Calculated properties

bare anatase TiO2(101), etch step (*Cl)2(*O)(*OH)TiCl2 → the surface without it + TiCl4(g) (TiCl4 leaving; once the site has reacted with 4 HCl), 1.16 nm² cell | r²SCAN+rVV10 (remark: not checked against measurements; the saddle covers only part of the step; the saddle may be that of another motion) | activation barrier 1.22 eV | reverse barrier (from the adsorbed products) 0.07 eV | overall barrier (largest rise from any state to a later one, desorption included) 1.82 eV
a-Si2N2O surface with 1.7 NH2 nm⁻², 3.4 OH nm⁻² and 3.4 NH nm⁻², reaction C3H9OSi* + H* → C3H10OSi at a full inhibitor layer of (dimethylamino)trimethylsilane (bound by SiMe3(NMe2) + H* → SiC3H9* + C2H7N; 2.5 per nm²), 1.18 nm² cell | optB88-vdW//r²SCAN+rVV10 (remark: r2SCAN+rVV10 missed its lab check on layers' densities and losses; from a constrained structure, not a true saddle; its edge-sharing tetrahedra may be unusually reactive; one patch of a glass that a learned potential made; the slab has a lower form) | activation barrier 3.47 eV
H-capped In0.5Ga0.5P(001)-2×2, reaction InCH3(g) + H* → InH(CH3)* (insertion in a surface bond) at a surface P atom, one H on each dimer, 1.28 nm² cell | ωB97M-V//r²SCAN+rVV10 (remark: not checked against measurements; one random arrangement of the alloy) | activation barrier (from the adsorbed state) 1.10 eV | transition-state energy (relative to the separated reactants) 0.38 eV | reverse barrier 1.55 eV
hydroxylated m-ZrO2(-111), bridging OH coverage 4.5 nm⁻², reaction HfCp2Me2 → Hf(C5H5)2Me* + Me* (HfCp2Me2 = bis(cyclopentadienyl)dimethylhafnium), 1.33 nm² cell | rev-vdW-DF2//r²SCAN+rVV10 (remark: r2SCAN+rVV10 missed its lab check on barriers; a lower path may exist; includes a rearrangement of the surface) | activation barrier (from the adsorbed state) 0.62 eV